DFT results

Compound; Space group; Method; r2SCAN electron mean free path at room temperature [nm]
Pd5TlP (palladium thallium phosphide); P4/mmm; phonons alone in r2SCAN, at 300 K; 26.2
LiCa2RhN2 (lithium calcium rhodium nitride); Pmmm; phonons alone in r2SCAN, at 300 K; 29.1
D03 YMg3; -; phonons alone in r2SCAN, at 300 K; 11.8
L12 Pt3In; Pm-3m; phonons alone in r2SCAN, at 300 K; 5.8
B4 C1 Sc1 Ti2; R-3m; phonons alone in r2SCAN, at 300 K; 17.7
Y-Hg compound YHg; Pm-3m; phonons alone in r2SCAN, at 300 K; 4.7
YRh3C (yttrium rhodium carbide); Pm-3m; phonons alone in r2SCAN, at 300 K; 46.6
NbW; Cmme; phonons alone in r2SCAN, at 300 K; 10.8
Ba-In-Sn compound BaInSn; P6_3mc; phonons alone in r2SCAN, at 300 K; 4.8
CaHo3Ni4B16 (calcium holmium nickel boride); I-4m2; phonons alone in r2SCAN, at 300 K; 11.2
Rh3InPbS2 (rhodium indium lead sulfide); R-3m; phonons alone in r2SCAN, at 300 K; 8.3
Li-Ir-Pt-Al compound LiIrPtAl; F-43m; phonons alone in r2SCAN, at 300 K; 43.6